With r²SCAN+rVV10, we obtain for the band of the antisymmetric Si-O stretch of OH bonded to Si (mixed with the bend of OH bonded to Si; motion of the slab's own bonds; one mode per cell) at the reacting site before the step O-H* + SiMe3Cl → O-SiMe3* + HCl on amorphous SiO$_2$ with 4.1 OH/nm² (simulation cell of 1.5 nm²) (remark: such values missed their lab check in r2SCAN+rVV10; one small patch, and a learned potential made the glass) a band position (harmonic approximation) of 1026 1/cm and a harmonic vibrational frequency upon H-to-D isotopic substitution of 1006 1/cm.
Calculations on the band of the Si-Cl stretch of Cl bonded to Si (mixed with the motion of the slab's own bonds; one mode per cell) at the reacting site before the step Cl* + H* → HCl(g) (at neighbouring atoms of two dimers in one row (Si-Cl and Sn-H)) on 2×1 Si(001) surface (clean except at the reaction site) (simulation cell of 2.4 nm²) with rev-vdW-DF2 yield a band position (harmonic approximation) of 508 1/cm.